Calculations on Mo2GeSi3 in P4mm, No. 99 with LDA yield a volume of 13.5 Å³/atom.
Calculations on ZnCdHfO4 in Amm2, No. 38 with r2SCAN+D3(BJ)-ATM yield a volume of 12.8 Å³/atom.
With HSE06, we obtain for Be2Zn3SSe4 in R3m, No. 160 (under 4 GPa pressure) a computed VBM–CBM gap of 3.19 eV.
Calculations on ScInN2 in R-3m, No. 166 (-0.75% (0001) biaxial strain) with vdW-DF-cx yield a computed minimum direct band gap of 1.440 eV.